DFT results

Task: estimate the DFT-r2SCAN result for VPt8 (space group I4/mmm).
Answer: mean atomic volume 15.0 Å^3/atom

Task: estimate the AFQMC on cohesion (with the RPA's size correction) result for CaAgBi (space group P63mc).
Answer: AFQMC atomization energy per atom 2.99 eV/atom and relative correlation contribution to the cohesive energy 56 %

Task: estimate the RPBE result for KPaO3 (space group Pm-3m) (compare: elements).
Answer: V_0 (RPBE) 17.19 Å^3/atom and formation energy computed using the RPBE functional -2.999 eV/atom

Q: What does DFT-r2SCAN give for Ta3GaC (space group Cmcm)?
A: The mass per unit volume is 14.23 g/cm³, the ΔE vs. competing phases is 4 meV/atom, the energy of cohesion is 7.42 eV/atom and the Fermi-level density of states is 0.38 per eV per atom.

Q: What does DFT-r2SCAN give for Ti3Zn2Ga (space group Cmmm)?
A: The elastic shear modulus is 65 GPa and the modulus of elasticity in tension is 165 GPa.

Q: What does DFT-r2SCAN give for Fe6Ge2B (space group P-62m)?
A: The magnetic moment is 1.52 μ_B/atom.

Q: What does r2SCAN+rVV10 give for the (310) surface plane of Pb3SnTe4 (space group P4/mmm)?
A: The surface energy per unit area is 0.39 J m⁻².

Q: What does DFT-PBEsol give for the (001) surface plane of MnCoSi2 (space group P21) (nonmagnetic calculation)?
A: The electron work function is 4.82 eV.

Q: What does the RPA on the spins' coupling (on r2SCAN+U's orbitals) give for CoH6C4O6 (space group P21/c) (remark: too small to rank the orders)?
A: The RPA energy difference ΔE = E(AFM) − E(FM) is -5 meV per magnetic atom.

Task: estimate the the RPA on a reaction (on r2SCAN's orbitals) result for Ba2PtH6 (space group Cmce).
Answer: RPA decomposition energy per H2 released 0.87 eV per molecule

Task: estimate the r2SCAN+U result for Na2LiCu(CO3)(PO4) (space group P21/m).
Answer: calculated E_g (direct) 2.35 eV

Q: What does DFT-HSE06 give for ZnMnO3 (space group R-3)?
A: The formation enthalpy is -1.62 eV/atom.

Task: estimate the r2SCAN+DMFT at 600 K with U = 8.1 eV result for Li2AgF4 (space group C2/c) (u: 8.1, double counting: following, bands: r2scan, kelvin: 600).
Answer: share of the density of states projected onto magnetic ions at the poorer gap edge in dynamical mean-field theory (0 if there is no gap or a wide band sets it) 55 %

Q: What does DFT-r2SCAN give for Ca2PbSnTe4 (space group R-3m)?
A: The mean atomic volume is 33.4 Å^3/atom.

Q: What does r2SCAN+U with independent particles and r2SCAN+U's gap, at long wavelengths give for monoclinic NaNiO2 (gap: own, wavelength: 589, thickness: 500)?
A: The independent-particle refractive index in the long-wavelength limit is 2.53 and the zero-frequency birefringence at the independent-particle level is 0.707.

Q: What does DFT-r2SCAN give for Fe6CoGe (space group R-3m)?
A: The μ_0M (r2SCAN) is 2.12 T, the μ0H_a (r2SCAN, self-consistent) is 1.0 T, the upper bound on (BH)_max from self-consistent r2SCAN is 890 kJ/m³ and the hardness parameter κ from self-consistent r2SCAN calculations is 0.48.